the H-transfer step from adsorbed CH<sub>2</sub>CHCC to the Rh(100) surface, CH<sub>2</sub>CHCC* → CHCHCC* + H* was studied in harmonic transition-state theory on optB88-vdW//rev-vdW-DF2 (remark: the same calculation in rev-vdW-DF2 missed its lab check on barriers), where its log10 of the forward rate constant in s⁻¹ (200 °C) equals 9.1, its log10 of the forward rate constant in s⁻¹ (300 °C) equals 9.8, its log10 of the forward rate constant in s⁻¹ (400 °C) equals 10.3 and its log10 of the backward rate constant in s⁻¹ (300 °C, per site at unit coverages) equals 8.5.
the reaction AlH2(CH3)* → AlH(CH3)* + H* on Al-terminated NiAl(100) was studied in harmonic transition-state theory on r²SCAN+rVV10//rev-vdW-DF2 (remark: the same calculation in rev-vdW-DF2 missed its lab check on barriers), where its log10 of the forward rate constant in s⁻¹ (200 °C) equals 8.6, its log10 of the forward rate constant in s⁻¹ (300 °C) equals 9.4, its log10 of the forward rate constant in s⁻¹ (400 °C) equals 10.0, its log10 of the backward rate constant in s⁻¹ (300 °C, per site at unit coverages) equals 8.1 and its log10 of the reaction probability per collision from the gas (300 °C) equals 0.0.
Within harmonic transition-state theory on optB88-vdW//rev-vdW-DF2, the reaction Al(hfac)Cl* → AlCl* + hfac* on Al/Cu-terminated θ-CuAl2(101) (hfac: hexafluoroacetylacetonate) (remark: the same calculation in rev-vdW-DF2 missed its lab check on barriers; the saddle has no imaginary mode on a rigid slab) is found to have a log10 of the forward rate constant in s⁻¹ (200 °C) of -2.3, a log10 of the forward rate constant in s⁻¹ (300 °C) of 0.5 and a log10 of the forward rate constant in s⁻¹ (400 °C) of 2.4.
Within harmonic transition-state theory on r²SCAN+rVV10//rev-vdW-DF2, Si<sub>2</sub>Cl<sub>6</sub>* → SiCl<sub>2</sub>SiCl<sub>3</sub>* + Cl* on Co/Si-terminated CoSi(100) with 2.6 Me-amd per nm² (1.56 nm² cell, Me-amd: N,N'-dimethylacetamidinate) (remark: the same calculation in rev-vdW-DF2 missed its lab check on clean surfaces' barriers; the saddle has no imaginary mode on a rigid slab; the slab's lower magnetic state isn't used; may be too fast, as any rise to the separated fragments isn't counted) is found to have a log10 of the forward rate constant in s⁻¹ (200 °C) of 10.9, a log10 of the forward rate constant in s⁻¹ (300 °C) of 11.2, a log10 of the forward rate constant in s⁻¹ (400 °C) of 11.4 and a log10 of the reaction probability per collision from the gas (300 °C, if the layer doesn't block it) of 0.0.
Within harmonic transition-state theory on r²SCAN+rVV10//rev-vdW-DF2, cleavage of SiH<sub>3</sub>CH<sub>3</sub>* into SiH<sub>2</sub>CH<sub>3</sub>* + H* on a CoSi<sub>2</sub>(111) slab terminated by Si and pre-covered by 6.3 CH<sub>2</sub>CHCH<sub>2</sub> per nm² (A = 1.12 nm²) (remark: the same calculation in rev-vdW-DF2 missed its lab check on clean surfaces' barriers; the surface itself rearranges; the search may have missed a lower arrangement of the layer; no saddle was found on the path) is found to have a log10 of the forward rate constant in s⁻¹ (200 °C) of -13.2, a log10 of the forward rate constant in s⁻¹ (300 °C) of -8.9, a log10 of the forward rate constant in s⁻¹ (400 °C) of -5.8 and a log10 of the reaction probability per collision from the gas (300 °C, if the layer doesn't block it) of -21.0.
Within harmonic transition-state theory on RPBE//rev-vdW-DF2, the decomposition of AlH(CH<sub>3</sub>)<sub>2</sub>* to AlH(CH<sub>3</sub>)* + CH<sub>3</sub>* on Br-covered Al/Sc-terminated Al<sub>3</sub>Sc(111) at 8.6 Br/nm² (A = 1.16 nm²) (remark: no saddle, and the path may rise further; the reactant is unbound in this method, so this means little) is found to have a log10 of the forward rate constant in s⁻¹ (200 °C) of -0.8, a log10 of the forward rate constant in s⁻¹ (300 °C) of 2.0 and a log10 of the forward rate constant in s⁻¹ (400 °C) of 3.5.
the surface reaction C5H5* → cyclo[CCHCHCHCH]* + H* over Pt(111) was studied in harmonic transition-state theory on RPBE//rev-vdW-DF2, where its log10 of the forward rate constant in s⁻¹ (200 °C) equals -0.6, its log10 of the forward rate constant in s⁻¹ (300 °C) equals 1.9, its log10 of the forward rate constant in s⁻¹ (400 °C) equals 3.7 and its log10 of the backward rate constant in s⁻¹ (300 °C, per site at unit coverages) equals 8.0.
the reaction Ru(CH2CHCHCH2)(PhEt)* → Ru(PhEt)* + CH2CHCHCH2* on Ru(10-15) precovered with 1.2 PhEt per nm² (1.69 nm² cell, PhEt: ethylbenzene) was studied in harmonic transition-state theory on optB88-vdW//rev-vdW-DF2 (remark: the same calculation in rev-vdW-DF2 missed its lab check on clean surfaces' barriers; an adsorbate's ring lies on the surface, and has nearly left its metal; the barrier may be too high, as the path starts above the reactants' lowest state; the saddle has no imaginary mode on a rigid slab; may be too fast, as any rise to the separated fragments isn't counted), where its log10 of the forward rate constant in s⁻¹ (200 °C) equals 6.4, its log10 of the forward rate constant in s⁻¹ (300 °C) equals 7.6 and its log10 of the forward rate constant in s⁻¹ (400 °C) equals 8.5.
the reaction SiI* → I* + Si* on Si-terminated HfSi(210) (axes b < c < a) was studied in harmonic transition-state theory on r²SCAN+rVV10//rev-vdW-DF2 (remark: the same calculation in rev-vdW-DF2 missed its lab check on barriers), where its log10 of the forward rate constant in s⁻¹ (200 °C) equals 11.5, its log10 of the forward rate constant in s⁻¹ (300 °C) equals 11.7, its log10 of the forward rate constant in s⁻¹ (400 °C) equals 11.8 and its log10 of the backward rate constant in s⁻¹ (300 °C, per site at unit coverages) equals 7.5.
Within harmonic transition-state theory on rev-vdW-DF2, the reaction Ti(N(CH3)2)2Cl2* + H* → Ti(N(CH3)2)Cl2* + HN(CH3)2* on Si-terminated C49-TiSi2(021) (axes a < c < b) (remark: this method missed its lab check on barriers) is found to have a log10 of the forward rate constant in s⁻¹ (200 °C, per site at unit coverages) of -5.6, a log10 of the forward rate constant in s⁻¹ (300 °C, per site at unit coverages) of -2.3, a log10 of the forward rate constant in s⁻¹ (400 °C, per site at unit coverages) of 0.1 and a log10 of the backward rate constant in s⁻¹ (300 °C, per site at unit coverages) of -1.2.
the O-transfer step from adsorbed CHCHCCHO to the Ir(100) surface, CHCHCCHO* → CHCHCCH* + O* was studied in harmonic transition-state theory on rev-vdW-DF2 (remark: this method missed its lab check on barriers; the barrier may be too low, as DFT didn't follow the whole path), where its log10 of the forward rate constant in s⁻¹ (200 °C) equals 1.9, its log10 of the forward rate constant in s⁻¹ (300 °C) equals 3.9, its log10 of the forward rate constant in s⁻¹ (400 °C) equals 5.3 and its log10 of the backward rate constant in s⁻¹ (300 °C, per site at unit coverages) equals 3.1.
Within harmonic transition-state theory on RPBE//rev-vdW-DF2, the reaction CH2C* → CH2* + C* on Al-terminated D023-ZrAl3(110) is found to have a log10 of the forward rate constant in s⁻¹ (200 °C) of -3.7, a log10 of the forward rate constant in s⁻¹ (300 °C) of -0.7, a log10 of the forward rate constant in s⁻¹ (400 °C) of 1.3 and a log10 of the backward rate constant in s⁻¹ (300 °C, per site at unit coverages) of -0.2.
Within harmonic transition-state theory on optB88-vdW//rev-vdW-DF2, Mo(NH<sub>2</sub>)(PF<sub>3</sub>)<sub>2</sub>* dissociation to Mo(NH)(PF<sub>3</sub>)<sub>2</sub>* and H* on the Mo/N termination of β-Mo<sub>2</sub>N(001) (remark: the same calculation in rev-vdW-DF2 missed its lab check on barriers) is found to have a log10 of the forward rate constant in s⁻¹ (200 °C) of 1.6, a log10 of the forward rate constant in s⁻¹ (300 °C) of 3.8, a log10 of the forward rate constant in s⁻¹ (400 °C) of 5.3 and a log10 of the backward rate constant in s⁻¹ (300 °C, per site at unit coverages) of 2.7.
the Cp loss from adsorbed molybdenocene dihydride, MoH2Cp2* → MoH2(Cp)* + (Cp)*, on O-precovered Mo(110) (11.4 O per nm²) (A = 1.75 nm²) was studied in harmonic transition-state theory on r²SCAN+rVV10//rev-vdW-DF2 (remark: the same calculation in rev-vdW-DF2 missed its lab check on clean surfaces' barriers; an adsorbate's ring lies on the surface, and has nearly left its metal; the layer has a lower arrangement that the search missed; the barrier may be far too high, as the path may not begin at the reactant's lowest pose; the saddle has no imaginary mode on a rigid slab; the layer rearranges into a higher form than its reference, and a lower one may exist; may be too fast, as any rise to the separated fragments isn't counted), where its log10 of the forward rate constant in s⁻¹ (200 °C) equals 3.5, its log10 of the forward rate constant in s⁻¹ (300 °C) equals 5.0 and its log10 of the forward rate constant in s⁻¹ (400 °C) equals 6.1.
Within harmonic transition-state theory on RPBE//rev-vdW-DF2, the reaction Al(N(CH3)2)3* → Al(N(CH3)2)2* + N(CH3)2* on Al-terminated RuAl(100) precovered with 1.9 acac per nm² (1.61 nm² cell, acac: acetylacetonate) (remark: the barrier may be far too high, as the path may not begin at the reactant's lowest pose; the layer rearranges into a higher form than its reference, and a lower one may exist; may be too fast, as any rise to the separated fragments isn't counted; the reactant is unbound in this method, so this means little) is found to have a log10 of the forward rate constant in s⁻¹ (200 °C) of 9.2, a log10 of the forward rate constant in s⁻¹ (300 °C) of 10.0 and a log10 of the forward rate constant in s⁻¹ (400 °C) of 10.6.
the reaction AlH2(Me-amd)* → AlH2* + Me-amd* on Al-terminated Ni2Al3(10-11) (Me-amd: N,N'-dimethylacetamidinate) was studied in harmonic transition-state theory on optB88-vdW//rev-vdW-DF2 (remark: the same calculation in rev-vdW-DF2 missed its lab check on barriers; the barrier may be far too high, as the path may not begin at the reactant's lowest pose; no saddle, as the path falls straight to the products), where its log10 of the forward rate constant in s⁻¹ (200 °C) equals 6.8, its log10 of the forward rate constant in s⁻¹ (300 °C) equals 8.1, its log10 of the forward rate constant in s⁻¹ (400 °C) equals 9.0, its log10 of the backward rate constant in s⁻¹ (300 °C, per site at unit coverages) equals 8.1 and its log10 of the reaction probability per collision from the gas (300 °C) equals 0.0.
Within harmonic transition-state theory on optB88-vdW//rev-vdW-DF2, the reaction MoF5* + SiCl3* → MoF4* + SiCl3F* on Mo/Si-terminated tetragonal MoSi2(110) (remark: the same calculation in rev-vdW-DF2 missed its lab check on barriers) is found to have a log10 of the forward rate constant in s⁻¹ (200 °C, per site at unit coverages) of 5.6, a log10 of the forward rate constant in s⁻¹ (300 °C, per site at unit coverages) of 6.9, a log10 of the forward rate constant in s⁻¹ (400 °C, per site at unit coverages) of 7.9 and a log10 of the backward rate constant in s⁻¹ (300 °C, per site at unit coverages) of -2.4.
the elementary step *NiI<sub>2</sub> → *NiI + *I on the Ni/Si-terminated (010) facet of NiSi in the cell setting with b < a < c was studied in harmonic transition-state theory on RPBE//rev-vdW-DF2, where its log10 of the forward rate constant in s⁻¹ (200 °C) equals 10.8, its log10 of the forward rate constant in s⁻¹ (300 °C) equals 11.1, its log10 of the forward rate constant in s⁻¹ (400 °C) equals 11.3 and its log10 of the backward rate constant in s⁻¹ (300 °C, per site at unit coverages) equals 9.1.
Within harmonic transition-state theory on RPBE//rev-vdW-DF2, the reaction WOF4* → WOF3* + F* on Si-terminated tetragonal WSi2(112) precovered with 7.2 H per nm² (1.24 nm² cell) (remark: the barrier may be too high, as the path starts above the reactants' lowest state; the layer rearranges into a higher form than its reference, and a lower one may exist; may be too fast, as any rise to the separated fragments isn't counted) is found to have a log10 of the forward rate constant in s⁻¹ (200 °C) of 2.8, a log10 of the forward rate constant in s⁻¹ (300 °C) of 4.5 and a log10 of the forward rate constant in s⁻¹ (400 °C) of 5.7.
the reaction Hf(CH3O)(MeCp)2(CH2)* → Hf(CH3O)(MeCp)2* + CH2* on Hf/N-terminated HfN(100) was studied in harmonic transition-state theory on RPBE//rev-vdW-DF2 (remark: only an estimate, as no saddle converged), where its log10 of the forward rate constant in s⁻¹ (200 °C) equals 0.7, its log10 of the forward rate constant in s⁻¹ (300 °C) equals 3.1, its log10 of the forward rate constant in s⁻¹ (400 °C) equals 4.7 and its log10 of the backward rate constant in s⁻¹ (300 °C, per site at unit coverages) equals 8.8.
Within harmonic transition-state theory on RPBE//rev-vdW-DF2, the surface step MoF<sub>5</sub>* + H* → MoF<sub>4</sub>* + HF* on the Si-terminated Mo<sub>3</sub>Si(110) surface carrying 14.8 preadsorbed H per nm² (A = 1.35 nm²) (remark: the layer rearranges into a higher form than its reference, and a lower one may exist; it may split as it lands; only an estimate, as no saddle converged; may be too fast, as any rise to the separated fragments isn't counted) is found to have a log10 of the forward rate constant in s⁻¹ (200 °C, per site at unit coverages) of -5.3, a log10 of the forward rate constant in s⁻¹ (300 °C, per site at unit coverages) of -1.9 and a log10 of the forward rate constant in s⁻¹ (400 °C, per site at unit coverages) of 0.6.
Within harmonic transition-state theory on RPBE//rev-vdW-DF2, cleavage of Ti(CH<sub>3</sub>)Cl<sub>3</sub>* into Ti(CH<sub>2</sub>)Cl<sub>3</sub>* + H* on an Al<sub>3</sub>Ti(110) slab terminated by Al and pre-covered by 3.6 CH<sub>3</sub>CH(CH<sub>2</sub>)CH<sub>3</sub> per nm² (A = 1.4 nm²) (remark: a lower path may have been missed; may be too fast, as any rise to the separated fragments isn't counted; the reactant is unbound in this method, so this means little) is found to have a log10 of the forward rate constant in s⁻¹ (200 °C) of -11.6, a log10 of the forward rate constant in s⁻¹ (300 °C) of -7.4 and a log10 of the forward rate constant in s⁻¹ (400 °C) of -4.5.
the reaction Ti(NH3)CpCl2* → Ti(NH3)CpCl* + Cl* on N/Ti-terminated TiN(100) was studied in harmonic transition-state theory on rev-vdW-DF2 (remark: this method missed its lab check on barriers), where its log10 of the forward rate constant in s⁻¹ (200 °C) equals 10.6, its log10 of the forward rate constant in s⁻¹ (300 °C) equals 10.9 and its log10 of the forward rate constant in s⁻¹ (400 °C) equals 11.2.
Within harmonic transition-state theory on RPBE//rev-vdW-DF2, the reaction AlI3* → AlI2* + I* on Al/Co-terminated CoAl(110) precovered with 3.3 PF3 per nm² (0.91 nm² cell) (remark: an adsorbed state may be short-lived; the layer rearranges into a higher form than its reference, and a lower one may exist; may be too fast, as any rise to the separated fragments isn't counted) is found to have a log10 of the forward rate constant in s⁻¹ (200 °C) of 6.1, a log10 of the forward rate constant in s⁻¹ (300 °C) of 7.2 and a log10 of the forward rate constant in s⁻¹ (400 °C) of 7.9.